{"compound": "lutetium sesquiselenide", "space_group": "#167", "method": "optB86b-vdW", "ρ [g cm⁻³]": 7.26}
{"compound": "RbLiB2O4", "space_group": "#4", "method": "r2SCAN meta-GGA", "magnetic moment per atom [μ_B/atom]": 0.00}
{"compound": "LaBi(BO3)2", "space_group": "Pc", "method": "DFT (PBE)", "E_form [eV/atom]": -2.44}
{"compound": "CdAsO2Cl", "space_group": "P1", "method": "HSE06+D3", "cell volume per atom [A^3/atom]": 17.7}
{"compound": "Cs4RbGdSe4 (cesium rubidium gadolinium selenide)", "space_group": "#59", "method": "DFT (PBE)", "calculated band gap [eV]": 1.73}
{"compound": "NaLaCr2O8", "space_group": "I-4", "method": "r2SCAN meta-GGA", "incompressibility [GPa]": 78}
{"compound": "NaTbCl4 (sodium terbium chloride)", "space_group": "#2", "method": "vdW-DF-cx", "remark": "4f levels left out", "calculated band gap [eV]": 4.51}
{"compound": "Ba3CrS5 (barium chromium sulfide)", "space_group": "#193", "method": "r2SCAN meta-GGA", "magnetic moment per atom [μ_B/atom]": 0.03}